## Cc Cu2SnS3(010) on F-43m AlP(110)
r²SCAN+rVV10 with HSE06 band edges results
valence offset (film less substrate): 1.02 eV
conduction offset (film less substrate): -0.646 eV

## cubic SrO (100)/tetragonal Ba3SiO5 (001) heterojunction
r²SCAN+rVV10 with HSE06 band edges results
valence offset (film less substrate): -1.29 eV
conduction offset (film less substrate): -1.46 eV

## CaO3 (Aea2)
r²SCAN+rVV10 results
density: 3.08 g/cm³
energy above competing phases: 83 meV/atom
cohesive energy: 4.29 eV/atom

## cubic Al (100) on top of orthorhombic KNbO3 (100), fit 2
r²SCAN+rVV10 with HSE06 band edges results
remark: this method failed a lab check: a barrier's change between two metals on one substrate
electron barrier: -0.0425 eV
hole barrier: 3.33 eV